First-principles data

Q: What does r2SCAN give for monoclinic Hf3CoTe in P2_1/m, monoclinic?
A: The real permittivity ε′ at 633 nm is 4.9 and the imaginary part of the relative permittivity at 633 nm is 20.